Calculated properties

r2SCAN+rVV10 gives a loss peak (mostly the Ge-H stretch of GeH bonded to three Ge; the higher in wavenumber of 2 such) in the infrared difference spectrum (after less before, reacting groups only, field normal to the surface, 20 cm-1 line width) of the step BH3(g) → BH2* + H* (at two bonded surface atoms (bare Ge and bare Ge)) on otherwise H-covered Ge(110) (1.4 nm² cell) (remark: not checked against measurements; the product may have lower forms) an IR int. loss (normalized per cell, height-matched single line) of 12 km/mol. r2SCAN+rVV10 gives a Si dangling bond (backed by three C) near the interface of SiO2 on 4H-SiC(1-100) (0.2 Å into the 4H-SiC from interface 1, total charge 0, reaction: Si• + HF → Si-F + H) (remark: one path at one site in one model; the released atom ends up bonded, not free; not checked against measurements) an initial-state energy on the reaction path, measured from the bare neutral dangling bond and isolated HF of -0.56 eV.